tetragonal Ag2 Ga2 Pd3 Pt1 in I4mm, No. 107 / GGA-PBEsol / ΔEf -0.45 eV per atom
monoclinic C1 K3 N4 Na1 Si1 in Cm, No. 8 / HSE06 hybrid DFT (remark: doubtful: it includes the strain energy of another functional's geometry) / formation energy referenced to the C2/m phases of K4SiCN4 and Na4SiCN4 18.41 meV/atom
tetragonal In1 N4 Sc2 Y1 in P4mm, No. 99 / WC / directional harmonic mean hole mass ⟨1/mh*⟩⁻¹ 0.366 m_0
InGa2Al2P5 in Imm2 / AM05 / calculated minimum vertical band gap 1.394 eV
Sn2HfSiO6 in R3, -3% biaxial strain in the (0001) plane, other dimensions held / HSE06 hybrid DFT / calculated energy band gap 2.32 eV
orthorhombic Co1 Hf1 Zn1 in Cmcm, No. 63 / HSE06 hybrid DFT (remark: without LO-TO splitting) / highest-frequency Γ mode without LO–TO splitting 263 1/cm
triclinic In4 S2 Se1 Te3 in P1, No. 1, +2% biaxial strain parallel to (010) / HSE06 hybrid DFT / cell volume per atom 34.1 Å3/atom
Mg2CoAg in P4/mmm / SCAN+rVV10 (remark: doubtful: a missing or small moment may come from starting with too little spin, or none) / ΔEf 0.02 eV per atom
MgPd5 in Cmmm, +2.4% biaxial strain in the (001) plane / r2SCAN meta-GGA (remark: without LO-TO splitting) / highest-frequency Γ mode without LO–TO splitting 257 1/cm
rhombohedral Br6 K1 Na1 Pb2 in R3, No. 146, uniaxially strained by +0.8% along [1-100] / LC-ωPBE / calculated minimum vertical band gap 7.969 eV
trigonal Ag1 In1 Mg1 Sn1 in P3m1, No. 156, with the lattice vectors of MgPdInSn / r2SCAN meta-GGA / basal-plane ρλ 16.19 10⁻¹⁶ Ω m² / ρ0λ along c 18.48 10⁻¹⁶ Ω m²
monoclinic Mg2 Mo1 O8 Sc2 W1 in C2/m, No. 12 / HISS (remark: not the ground state; doubtful) / directional harmonic mean hole mass ⟨1/mh*⟩⁻¹ 1.129 m_0